DFT results

r2SCAN+rVV10 gives IrAsTe in P2₁3 an energy given off on taking up O2 of 2.96 eV per molecule and a mass that the first step takes up as O2 of 10.1 %.
r2SCAN predicts that potassium lanthanum fluoride in I4₁/amd has an electronic permittivity by r2SCAN of 2.26.
r2SCAN predicts that NaGe2N3 in Cmc21 has a volume of 12.2 Å³ per atom.
PBE gives MnCr3N4 in P-6m2 (no spin) a bulk modulus of 355 GPa.